formula  symmetry  case  theory  remark  isotropic hyperfine interaction with the ²⁹Si nucleus [MHz]  A_dip(²⁹Si) (A∥ = A_iso + 2A_dip) [MHz]
diamond cubic Si  Fd-3m  interstitial Tc, charge -1, spin 1, about Td symmetry, nucleus: Si with 4 Si at 2.35 to 2.36 Å, 4.49 Å from the atom with the most spin, mean of 12 alike  PBEsol on HSE06 geometries  sensitive to the k-mesh; the isotropic part lacks core polarization  -10.6  -0.24